{"formula": "La2YGa3O9", "sg": "P3c1", "xc": "r2SCAN meta-GGA", "magnetization M [μB/atom]": 0.00}
{"formula": "rhombohedral Sb1 Te1", "sg": "R-3m, no. 166", "xc": "r2SCAN+D4", "E_form [eV atom⁻¹]": 0.04}
{"formula": "Sr2Ru2O7", "sg": "Cmc21", "xc": "r2SCAN, with HSE06's ε∞", "highest Γ-point phonon frequency including LO–TO splitting [1/cm]": 821, "largest principal refractive index": 2.72}
{"formula": "tetragonal Al2 Cu2 Dy1", "sg": "I4/mmm, no. 139", "xc": "DFT (PBEsol)", "V/N [Å3/atom]": 16.7}